{"formula": "(-111)-oriented monoclinic HfO2 after surface hydroxylation (2.3 × 10¹⁴ terminal and 2.3 × 10¹⁴ bridging OH groups/cm²)", "case": "surface Hf atom (bonded to 6 O, and to O of the adsorbate; 1.5 Å below the adsorbate-free surface's top heavy atom) beside the adsorbed product of the step O-H* + O-MoO2Cl* → (O)2MoO2* + HCl (earlier: MoO2Cl2 binds at O-H and loses Cl as HCl), surface coverage 0.76 nm⁻²", "xc": "HSE06 ΔSCF on r2SCAN+rVV10 geometries", "remark": "its lab check passed, but had no case like this; the product may have lower forms; less sure for a transition metal in a compound", "binding energy offset of the hafnium 4f7/2 photoemission peak from the substrate's own peak [eV]": 0.08}